First-principles data

Crystal & System & Method & Remark & Result \\
\hline
H-terminated Si(111) surface, one H atop each top Si atom, after I substitution of 0.9 H nm⁻² & reaction H(surface) + 1/2 I2(g) → I(surface) + 1/2 H2(g), 1.15 nm^2 surface supercell & HSE06//r2SCAN+rVV10 & r2SCAN+rVV10 missed its lab check on metals & mean reaction energy between zero coverage and this coverage -0.83 eV \\
the reactant complex of the gas-phase insertion Al(CH3)2Cl + SiF2 → Al(SiF2CH3)(CH3)Cl & singlet & ωB97X-D3(BJ) & - & interatomic distance R(Al-C) for the bond cleaved during the reaction 1.94 Å; Mayer bond order of the Al–C bond broken in the reaction 1.11; r(Al–Si) for the bond made in the reaction 3.05 Å; Al–Si Mayer BO (bond made in the reaction) 0.05; r(Si–C) for the bond made in the reaction 4.15 Å; Si–C Mayer BO (bond made in the reaction) 0.00 \\
amorphous InGaZnO4 & O atom (bonded to 2 In, 1 Ga and 1 Zn; 2.33 Å from the defect) at an O vacancy (charge 0; the missing O was bonded to 2 In, 1 Ga and 1 Zn; nearest metals In at 2.0 Å, In at 2.1 Å, Ga at 2.4 Å, Zn at 2.4 Å and In at 3.2 Å) & HSE06 on r2SCAN geometries & such values missed their lab check; a learned potential made the glass & ¹⁷O quadrupolar coupling constant C_Q -2.34 MHz \\
gas-phase fragmentation of GeCl(NH₂)₂⁺ to Cl⁺ and neutral Ge(NH₂)₂ & - & ωB97M-V//ωB97X-D3(BJ) & not checked against measurements & energy of dissociation at 0 K 8.14 eV \\
first intermediate in the aqueous cleavage of the Si-N bond of Si(NH2)3-N(SiH3)2 (a cluster model of silicon nitride) by H3PO4 with H3O⁺ & 3 further explicit waters, etchant at 1 mol/L, its parts already together, associative path; at this point: adduct & ωB97M-V/SMD//B3LYP-D4 & - & WBI of the Si–N bond to the leaving group 0.70; IAO net charge q(Si) of the central atom 1.73 e; q_IAO(leaving N) -1.33 e; Wiberg bond order of the new Si–O bond 0.63 \\
gas-phase reaction BBr → B + Br & - & r2SCAN-D4//PBE0-D3(BJ) & not checked against measurements & bond strength as the dissociation enthalpy at T = 298 K 430.1 kJ mol⁻¹ \\
interstitial H near the interface of nitrided SiO2 on 4H-SiC(11-20) & 3.8 Å into the amorphous SiO2 from interface 2, bonded to 1 N at charge +1, bonded to 1 Si at charge -1 & TASK & one site in one model; its depth differs with its charge; the same calculation in HSE06 missed its lab check & ε(+1/-1) − E_VBM, 4H-SiC 2.02 eV \\
[Ru(C₂H₂O₂S)(H₂O)₄]+ in aqueous media & octahedral, doublet, ligand bound by 1 carboxyl O and 1 thiol S; ligand, in any protonation state: thioglycolate & ωB97M-V/SMD//B3LYP-D4 with 12 explicit outer waters & - & summed IAO partial charge of the outer waters 0.37 e \\